Computed values

## bromellite (BeO), Li_Be-V_O associate, charge -1, atom: Li with 3 O at 1.83 to 1.85 Å, part of the defect
PBEsol ΔSCF on r2SCAN geometries results
remark: such values missed their lab check, which had only other elements
Li 1s binding energy minus that of lithium substituting for beryllium in charge state -1: -0.03 eV

## coherently strained Al0.25Ga0.75N on GaN(0001), Ga atom (bonded to 3 N at 1.96 to 2.00 Å; 1.9 Å from the defect's centre; 6.1 Å into the Al0.25Ga0.75N from the interface at the N face (000-1) of GaN) at an N vacancy (charge 0; spin moment 1 μB; 6.1 Å into the Al0.25Ga0.75N from the interface at the Ga face (0001) of GaN) in a stack
PBEsol ΔSCF on HSE06 geometries results
remark: atoms' shifts narrowly missed their lab check; one small model of the interface; the alloy is an ordered stand-in
initial-state term of ΔEB(Ga 2p) relative to the same atom in the defect-free model: 0.28 eV
screening part of the defect-induced Ga 2p core-level shift (same atom, with vs. without the defect): -0.58 eV

## diffusion of the pair of substitutional S and a vacancy on Si sites along the coincidence interface of tetragonal MoSi2(110) with Ta-terminated WC-type TaN(0001), matched at 4:9 surface cells, rotated by 0.1°, TaN strained by 2.8% and 2.5%
r2SCAN results
remark: this method missed its lab check; an idealized interface
diffusion barrier along [-111]: 2.91 eV
migration activation energy in-plane, at right angles to [-111]: 3.07 eV
excess migration barrier over bulk for the easiest direction: 1.76 eV
migration barrier in the easiest direction minus the bulk's, plus the segregation energy: -0.34 eV

## amorphous InGaZnO_x (In/Ga/Zn molar ratio 1/1/2), O atom (neighbours Ga at 1.85 Å (which has 4 O), Zn at 1.90 Å (4 O), Ga at 1.93 Å (3 O); 3.07 Å from the defect) at an O vacancy (charge 0; the missing O was bonded to 1 Ga and 2 Zn; nearest metals Zn at 1.6 Å, Ga at 1.6 Å, Zn at 2.1 Å, Zn at 3.3 Å and Ga at 3.3 Å)
r2SCAN with half a core hole results
remark: such values missed their lab check; a learned potential made the glass; includes a lasting rearrangement of the glass
O K-edge NEXAFS onset shift referenced to the same atom without the defect: -0.62 eV
E_centroid(with defect) − E_centroid(without defect) for the same atom's O K-edge absorption: -0.08 eV